First-principles data

When the reaction (CH3)3CNH2* → CH3C(CH2)(CH3)NH2* + H* on Ru(0001) precovered with 1.9 (Cp) per nm² (1.59 nm² cell) is calculated with harmonic transition-state theory on r2SCAN+rVV10//rev-vdW-DF2 (remark: the same calculation in rev-vdW-DF2 missed its lab check on clean surfaces' barriers; any barrier to entering the layer is left out; may be too fast, as any rise to the separated fragments isn't counted), the log10 of the reaction probability per collision from the gas (300 °C, if the layer doesn't block it) is 0.0.